Computed values

## Th4PaPt4Cd (P4/m, tetragonal)
r2SCAN results
remark: the magnetic order is undecided
maximum local moment m_max: 0.76 μ_B
magnetic polarization J: 0.06 T
absolute DOS spin polarization at EF: 2 %
energy by which FM order is favored over the best competing order: 3 meV per magnetic atom

## MoGa2B (P-1)
r2SCAN results
density: 7.04 g/cc
energy relative to the most stable decomposition products: 63 meV per atom
cohesive energy of the solid: 4.59 eV atom⁻¹
density of states at the Fermi level: 0.33 per eV per atom

## Ca4ScAsS4 (P4/nmm, tetragonal)
r2SCAN results
magnetization M: 0.00 μB per atom

## Cu2ZnGa (Pmn2_1, orthorhombic), no spin
r2SCAN results
formation enthalpy: -0.10 eV atom⁻¹

## KIrSi (P4/nmm)
r2SCAN+rVV10 results
bulk modulus: 33 GPa

## Ga4O3 (C2/c, monoclinic)
r2SCAN results
density: 5.14 g/cc
energy relative to the most stable decomposition products: 23 meV per atom
cohesive energy of the solid: 4.33 eV atom⁻¹
density of states at the Fermi level: 0.05 per eV per atom

## Co2FeRuS5 (I-4, tetragonal)
r2SCAN+rVV10 results
magnetization M: 0.08 μB per atom

## Cr4Co7Ga3 (R-3m, rhombohedral), (11-20)-oriented surface
r2SCAN results
workfunction: 4.78 eV